Computed values

r²SCAN+rVV10 predicts that CuNbSbSi (space group P1) has a volume of 18 A^3/atom.

r²SCAN gives orthorhombic ZnSnN2 (space group Pna21) a net spin moment of 0.0 μ_B/atom.

r²SCAN+rVV10 gives NO₇Ta₂ (space group P-1) an E_form of -2.2 eV/atom.

r²SCAN predicts that Al₂Fe₅Os (space group P-4m2) has a bulk modulus B_0 of 180 GPa.

r²SCAN+DMFT at 600 K with a fixed double counting, paramagnetic gives Fe₃TaVY (space group R3m) (double counting: fixed, bands: r2scan, kelvin: 600) a DMFT spectral gap in the paramagnetic state of 0.0 eV, a DMFT mass enhancement of 1.45, a Sommerfeld coefficient γ per formula unit from DMFT of 23.5 mJ/(mol K²), a largest long-lived local moment along one axis in paramagnetic DMFT of 0.39 Bohr magnetons and a largest unscreened (instantaneous) local moment along one axis within DMFT of 1.81 Bohr magnetons.

r²SCAN+U gives VB2O4 (space group P21/c) a theoretical density of 3.88 g cm⁻³ and an energy relative to the most stable decomposition products of 54 meV/atom.

r²SCAN predicts that ordered In₀.₆Al₀.₄N (space group Pna2₁) has a volume of 13 A^3/atom.

r²SCAN+rVV10 gives BLaN₂ (space group P-1) an E_form of -1.6 eV/atom.

HSE06 predicts that Cs10Sn4Te3 (space group I-42m) has a theoretical direct gap E_g^dir of 1.84 eV.

r²SCAN predicts that CoNi₅Si₃ (space group P2₁/m) has a volume of 11 A^3/atom.

r²SCAN predicts that B₁₂FeSi₂ (space group Pnma) has a volume of 9 A^3/atom.

r²SCAN predicts that NaFeO3 (space group R-3c) has a theoretical density of 4.19 g cm⁻³, an energy relative to the most stable decomposition products of 159 meV/atom, a cohesive energy (E_coh) of 4.19 eV/atom and a total DOS at the Fermi energy of 0.30 per eV per atom.